Calculated properties

When a Zn atom (bonded to 4 O at 1.91 to 2.03 Å) (the lower in coupling of 2 such) in low-density amorphous structure of InGaZnO4 at 5.53 grams per cubic centimetre (pristine, quenched model 1) is calculated with HSE06 on r2SCAN geometries (remark: such values missed their lab check; a learned potential made the glass), the ⁶⁷Zn quadrupole coupling constant (C_Q) is -22.9 MHz.